In<sub>2</sub>PbBr<sub>2</sub>Cl<sub>2</sub> (C2/m) | r2SCAN+rVV10 | shortest Pb–Cl distance: 2.89 Å | shortest Pb–Br distance: 3.01 Å | shortest In–Br distance: 3.08 Å
Ag<sub>3</sub>Mg<sub>9</sub>Ca (C2/m) | r²SCAN | Ag–Ag nearest-neighbor distance: 2.83 Å | shortest Mg–Ag distance: 2.83 Å | shortest Ca–Mg distance: 3.47 Å
Nb<sub>15</sub>Hf (Pm-3m) | r²SCAN | Nb–Nb nearest-neighbor distance: 2.83 Å | shortest Hf–Nb distance: 2.91 Å
Zr<sub>2</sub>HfSc<sub>5</sub> (Pbam) | r²SCAN | shortest Sc–Zr distance: 3.13 Å | shortest Hf–Zr distance: 3.15 Å | shortest Sc–Hf distance: 3.19 Å | Sc–Sc nearest-neighbor distance: 3.20 Å
BeAl2S4 (I-4) | r²SCAN | shortest Be–S distance: 2.14 Å | shortest Al–S distance: 2.26 Å
Pu3MgAu4 (Pmmm) | r²SCAN | shortest Mg–Au distance: 2.89 Å | shortest Pu–Au distance: 3.15 Å | Pu–Pu nearest-neighbor distance: 3.15 Å
Pd<sub>2</sub>RhSb<sub>4</sub> (C2/m) | r²SCAN | shortest Pd–Sb distance: 2.66 Å | shortest Rh–Sb distance: 2.66 Å
Al<sub>12</sub>Cu<sub>7</sub>La<sub>2</sub> (P-3) | r²SCAN | shortest Cu–Al distance: 2.46 Å | shortest La–Cu distance: 3.16 Å
PuMn<sub>2</sub>RbBr<sub>8</sub> (P-3) | r2SCAN+U+rVV10 | shortest Mn–Br distance: 2.42 Å | shortest Pu–Br distance: 2.87 Å | shortest Rb–Br distance: 3.94 Å
TiV2Mo (Immm) | r²SCAN | shortest V–Mo distance: 2.57 Å | shortest Ti–Mo distance: 2.69 Å
Sn<sub>2</sub>Ir<sub>2</sub>La<sub>5</sub> (Cmce) | r²SCAN | shortest La–Ir distance: 2.90 Å | shortest La–Sn distance: 3.34 Å
Sr2Zn3In4Ga (P-4m2) | r²SCAN | shortest Zn–In distance: 2.64 Å | shortest In–Ga distance: 2.76 Å | shortest Sr–In distance: 3.46 Å